crystal; symmetry; case; method; remark; result
LiVF4; Cmmm; -; PBEsol; without LO-TO splitting; highest zone-center phonon 556 cm⁻¹
Bi2CsLi5; P3m1; -; r²SCAN; -; volume 29.0 Å³ per atom
MnNi2Pt; P4/mmm; neutral manganese antisite on the platinum site (Mn_Pt), periodic cell with 32 atoms; r²SCAN; -; "mean outward shift of the defect site's first shell of neighbours -0.013 Å; largest shift of a host atom 0.040 Å"
delta-WN; P-6m2; Sr substituting for W, 1 in 18; vdW-DF2; -; density of states within about 0.4 eV of the Fermi level 0.385 states/eV per atom